- SiO₂(101) surface in the α-cristobalite phase with a silanol number of 4.9 OH/nm² (single silanols), etch step (*O)2(*S)SiF + H(g) → (*O)2SiHF + *S• (H• breaking the Si-S back bond, from the Si side; S in place of one of the site's O neighbours), 1.63 nm² surface cell: HSE06-D3(BJ)//r²SCAN+rVV10 calculated HOMO–LUMO gap of the thin slab before the step, including surface states 6.44 eV, E_HOMO (slab, before reaction, vs. vacuum) -7.87 eV, slab conduction band minimum (CBM) including surface states, relative to vacuum, before reaction -1.43 eV, calculated transition-state bandgap of the thin slab with surface states 2.63 eV, calculated post-reaction thin-slab bandgap (products adsorbed, surface states included) 2.62 eV
- H-terminated Si(100)-(2×1) (one H per dimer atom), etch step (*Si)SiBr3 + Br2(g) → *SiBr + SiBr4(g) (Br2 breaking the last Si-Si back bond; once the site has reacted with 2 HBr), 1.18 nm² surface cell: HSE06-D3(BJ)//r²SCAN+rVV10 (remark: its k-points omit Γ, so the gap may be too wide; may include the relief of strain in an etched pit) calculated thin-slab band gap including surface states after the reaction step and removal of any gaseous product 2.29 eV, highest occupied eigenvalue of the reacted slab, referenced to the vacuum level, with no gas-phase products present -5.66 eV, E_LUMO − E_vac of the slab (after the step, any gaseous product desorbed) -3.37 eV